Formula  Space group  Theory  Result
Zr3TeBr7  P3m1, trigonal  r2SCAN+rVV10  E_f -1.51 eV/atom
Mg2CoGe  P63/mmc, hexagonal  r2SCAN  ε2^inter(0.5 eV) 7.4; ε2^inter(0.75 eV) 31; ε2^inter(1 eV) 19; ε2^inter(1.25 eV) 15; ε2^inter(1.5 eV) 23; ε2^inter(2 eV) 14
CdAsP  I212121, orthorhombic  HSE06  calculated lowest direct bandgap 1.75 eV; calculated SOC-corrected band gap 1.15 eV
sinkankasite (MnAl(HPO4)2(OH)·6H2O)  -  r2SCAN+U+rVV10  me* 0.53 m_0